* monoclinic HfO2: r²SCAN hole polaron level depth (ε_pol − E_VBM) 1.36 eV, hole self-trapping energy 0.41 eV, depth of the small hole polaron state localised on oxygen 1.36 eV
* Ho5SiS4 in No. 87: RPBE E_ads(N) from RPBE -0.35 eV
* BiSb2Te3 in P-3m1: HSE06 average volume per atom 34.0 Å³ per atom
* Gd2Zn in I4/mmm, (001) surface: r²SCAN surface energy γ 0.94 J m-2
* TaV2C in No. 20: r²SCAN shear modulus μ 110 GPa, Young's modulus E 286 GPa
* Fe3Al3Si2 in P-1: r²SCAN shear modulus μ 94 GPa, Young's modulus E 233 GPa
* Ni5SbTe2 in No. 139: PBEsol surface energy γ of the lowest-energy face in its most stable termination 0.14 J m-2, work function of the most stable termination of the lowest-energy surface 4.20 eV
* Hf3Ru3SiP2 in P-62m: r²SCAN shear modulus μ 115 GPa, Young's modulus E 295 GPa
* Ag2InGaSeS3 in P1: r²SCAN ΔHf -0.59 eV/atom
* FeSi-type CoSi: r²SCAN+rVV10 shear modulus μ 135 GPa, Young's modulus E 344 GPa
* MgAuCd2 in No. 139: r²SCAN magnetic moment 0.00 μB/atom
* SrErF5 in P21/c: r²SCAN+rVV10 ΔHf -4.43 eV/atom
* Li2TeCl6 in No. 162: r²SCAN+D4 average volume per atom 23.5 Å³ per atom
* alumotantite (AlTaO4), vacant aluminum site (Va_Al): r²SCAN, against HSE06's band edges depth of the donor charge transition level from the CBM 4.34 eV, acceptor energy level EA measured from the top of the valence band 1.26 eV, ionisation energy of the defect's deepest level with respect to the closer band edge 1.26 eV
* UNBr in R-3m: r²SCAN+D4 (remark: the magnetic order is undecided) magnetic moment 0.67 μB/atom
* CsDyO2 in No. 194: r²SCAN (remark: 4f moments left out) magnetic moment 0.00 μB/atom
* ScMn2B2 in No. 139: r²SCAN minimum site-exchange energy of two unlike atoms 3.22 eV
* HfNbC in No. 31, isolated Lu solute atom: r²SCAN ΔH_sol(Lu on Hf site) 0.44 eV, enthalpy of solution of Lu substituting for Hf at the solubility limit 0.44 eV, change in supercell volume on replacing one hafnium atom with lutetium 3.4 Å³
* NaBiSe2 in R-3m, (10-14) surface: r²SCAN surface energy γ 0.27 J m-2
* CaY2O4 in Fd-3m, O vacancy: r²SCAN, against HSE06's band edges O vacancy donor level below the CBM 1.66 eV, ionisation energy of the defect's deepest level with respect to the closer band edge 2.82 eV
* Co15GeB16 in No. 8: r²SCAN average volume per atom 7.8 Å³ per atom
* orthorhombic perovskite SrZrO3 in No. 62: PBEsol shear modulus μ 87 GPa, Young's modulus E 220 GPa; vs experiment: Young's modulus 170 GPa (perovskite)
* HgTi(BO3)2 in No. 148: r²SCAN magnetic moment 0.00 μB/atom
* K3GdI6 in C2: r²SCAN+rVV10 B0 8 GPa
* Sr3MgIrO6 in No. 167: r²SCAN theoretical smallest direct gap 0.21 eV
* Y5Sb4S in No. 87: r²SCAN B0 68 GPa
* Sc2Co in No. 140: r²SCAN maximum magnetic moment on an individual atom 0.87 Bohr magnetons, magnetization 0.00 T, unsigned degree of spin polarisation at EF 0.00 %
* TaPt4 in No. 87: r²SCAN+rVV10 ρ 20.71 g/cc, energy relative to competing phases 59 meV/atom, cohesive energy Ec 7.16 eV/atom, DOS at EF 0.97 per eV per atom
* MgHg2CdSe4 in I-42m: r²SCAN+rVV10 magnetic moment 0.00 μB/atom
* Ra3V4O13(20-1) in No. 15: G0W0@r²SCAN, with the vacuum from r²SCAN G0W0 ionization potential 8.85 eV, EA (G0W0) 3.34 eV
* LaIr4B4 in P42/n: r²SCAN B0 242 GPa
* Li3Nd3Te2O12 in Ia-3d: r²SCAN (remark: 4f moments left out) magnetic moment 0.00 μB/atom